| Formula | Case | Theory | Remark | Activation energy referenced to the starting configuration of the path [eV] |
|---|---|---|---|---|
| mono-Cl-terminated Si(100)-(2×1) (one Cl bonded to each dimer atom) | etch step Cl(g) → Cl (on its neighbour Si), with none of the surface's bonds parted (the first reaction of Cl• near the Si-Si back bond of (*O)(*Si)(*SiCl)SiCl; O inserted in one of its back bonds), 1.18 nm^2 surface supercell | rev-vdW-DF2//r2SCAN+rVV10 | r2SCAN+rVV10 missed its lab check on barriers; another bond may react more easily; its electronic state is in doubt; semilocal DFT tends to lower or remove radicals' barriers; the etchant has already bound at the start; the path was followed in a higher electronic state; the saddle may be that of another motion | 0.05 |